DFT results

Mo-doped Σ3 (112)[1-10] symmetric tilt grain boundary of fcc Rh, substituting for Rh, 2.83 solute atoms per nm² by DFT (r2SCAN) (remark: the solute's site lies off the boundary plane) -> d_min(Mo-Rh) 2.57 angstrom, net Bader charge of the Mo solute atom 1.07 e, Δδ_n (normal expansion, relative to clean GB) 0.02 angstrom